Computed values

AgHg2LuSe2S2 [Cm]
functional: DFT-r2SCAN
minimum optical phonon frequency ω_min at the Γ point (imaginary modes negative): 18.16 cm-1

Hf6Mo3Tl2In [Cmmm, No. 65]
functional: LDA (VWN)
theoretical bandgap: 0.0 eV